First-principles data

Q: What does HSE give for CaMn2N2 (space group P-3m1)?
A: The calculated band gap E_g is 1.4 eV.

Task: estimate the r2SCAN+rVV10 result for Ca4SbBr5 (space group I41/amd).
Answer: magnetization M 0.0 μ_B/atom